First-principles data

Q: What does DFT-PBEsol give for tetragonal ZnIn2GeP4 [No. 121]?
A: The volume is 22.4 Å3/atom.